Simulation summary

| crystal | symmetry | theory | shortest Ba nearest-neighbour distance [Å] | maximum first-shell bond length around barium [Å] |
|---|---|---|---|---|
| BaSr3Mg2As4 | Cm | r2SCAN | 3.161 | 3.450 |